1. Mo₃Si₄ (I4/mmm, #139), S interstitial defect (Sᵢ): r²SCAN (remark: with the framework broken) binding energy of one added S atom -4.22 eV